DFT results

We ran r2SCAN on tetragonal Al₃CrZr₂₄N₃₂ in No. 139 and found that its polarization contrast in reflectance at 555 nm is 0 points.
We ran r2SCAN on hexagonal CsMo₃S₃ in No. 176 and found that its polarization contrast in reflectance at 555 nm is 16 points.
When trigonal Mg₈Ti₃TaCO₇N₄ in No. 156 is calculated with r2SCAN, the polarization contrast in reflectance at 555 nm is 1 points.
We ran r2SCAN on covellite CuS and found that its polarization contrast in reflectance at 555 nm is 21 points.
We ran r2SCAN on cubic CaY₃Te₄ in No. 221 and found that its polarization contrast in reflectance at 555 nm is 0 points.
When hexagonal Sc₇Ti₂TaN₁₀ in No. 194 is calculated with r2SCAN, the polarization contrast in reflectance at 555 nm is 5 points.
We ran r2SCAN+rVV10 on monoclinic La₈Mg₂P₃S₆ in No. 10 and found that its polarization contrast in reflectance at 555 nm is 1 points.
We ran r2SCAN on K2GeH2 in P-1 and found that its polarization contrast in reflectance at 555 nm is 10 points.